Simulation summary

InSiTe3 [P-31m] ((0001)-plane biaxial strain: -0.5%) was studied in HSE06+D3, where its a-axis lattice constant equals 7.014 Å, its lattice constant c equals 7.322 Å, its mass density equals 5.596 g/cm3, its average distance from each atom to its closest neighbor equals 2.557 Å, its shortest Te–X distance (X in the first shell) equals 2.497 Å and its distance from tellurium to the furthest atom in its first coordination sphere equals 2.497 Å.
Within rev-vdW-DF2, Fe4STe3 [P4mm] ((001)-plane biaxial strain: +3%) is found to have an a-axis lattice constant of 3.743 Å, a lattice constant c of 11.89 Å, a mass density of 6.364 g/cm3, an average distance from each atom to its closest neighbor of 2.410 Å, a shortest Te–X distance (X in the first shell) of 2.484 Å and a distance from tellurium to the furthest atom in its first coordination sphere of 2.581 Å.
Within r2SCAN meta-GGA, Cd6S5Se [P31m] is found to have an a-axis lattice constant of 7.268 Å, a lattice constant c of 6.825 Å, a mass density of 4.861 g/cm3 and an average distance from each atom to its closest neighbor of 2.556 Å.
Within HSE06 hybrid DFT, Cu2Se4Tl2Zr [C2/m] ((001)-plane biaxial strain: -1%) is found to have an a-axis lattice constant of 14.29 Å, a length of lattice vector b of 3.900 Å, a lattice constant c of 8.023 Å, a mass density of 7.383 g/cm3, an average distance from each atom to its closest neighbor of 2.639 Å and a shortest Se–X distance (X in the first shell) of 2.429 Å.
Within r2SCAN meta-GGA, TaPd6Al [P4/mmm] (+1% uniaxial strain along [001]) is found to have an a-axis lattice constant of 3.897 Å, a lattice constant c of 7.875 Å, a mass density of 11.75 g/cm3, an average distance from each atom to its closest neighbor of 2.756 Å, a shortest Ta–X distance (X in the first shell) of 2.756 Å and a distance from tantalum to the furthest atom in its first coordination sphere of 2.758 Å.
Na2SSe [P63mc] was studied in HSE06 hybrid DFT, where its a-axis lattice constant equals 4.576 Å, its lattice constant c equals 10.52 Å, its mass density equals 2.733 g/cm3, its average distance from each atom to its closest neighbor equals 2.608 Å, its shortest S–X distance (X in the first shell) equals 2.284 Å and its distance from sulfur to the furthest atom in its first coordination sphere equals 2.284 Å.
Within r2SCAN meta-GGA, Ge3HfSiW [C2] is found to have an a-axis lattice constant of 4.933 Å, a length of lattice vector b of 8.947 Å, a lattice constant c of 5.007 Å, a mass density of 10.50 g/cm3, an average distance from each atom to its closest neighbor of 2.581 Å and a conventional unit cell angle β of 119.5 deg.
Al4Mn2NiPd [Pmmm] ((001)-plane biaxial strain: +1.5%) was studied in DFT (PBEsol), where its a-axis lattice constant equals 2.859 Å, its length of lattice vector b equals 6.500 Å, its lattice constant c equals 11.17 Å, its mass density equals 6.128 g/cm3, its average distance from each atom to its closest neighbor equals 2.546 Å and its shortest Mn–X distance (X in the first shell) equals 2.559 Å.
Within DFT (PBEsol), Ag2S2Sr [I4/mmm] is found to have an a-axis lattice constant of 3.921 Å, a lattice constant c of 13.32 Å, a mass density of 5.959 g/cm3 and an average distance from each atom to its closest neighbor of 2.756 Å.
Within r2SCAN meta-GGA, PdAu6 [R-3m] is found to have an a-axis lattice constant of 4.602 Å, a lattice constant c of 19.76 Å, a mass density of 17.71 g/cm3 and an average distance from each atom to its closest neighbor of 2.796 Å.
InN2Zr3 [P63/mmc] (at 16 gigapascals) was studied in r2SCAN meta-GGA, where its a-axis lattice constant equals 3.174 Å, its lattice constant c equals 19.85 Å, its mass density equals 7.987 g/cm3, its average distance from each atom to its closest neighbor equals 2.367 Å, its shortest Zr–X distance (X in the first shell) equals 2.239 Å and its distance from zirconium to the furthest atom in its first coordination sphere equals 2.244 Å.
Within r2SCAN meta-GGA, NbAg3 [P4/nmm] is found to have an a-axis lattice constant of 2.829 Å, a lattice constant c of 17.41 Å, a mass density of 9.930 g/cm3, an average distance from each atom to its closest neighbor of 2.829 Å, a shortest Nb–X distance (X in the first shell) of 2.829 Å and a distance from niobium to the furthest atom in its first coordination sphere of 3.027 Å.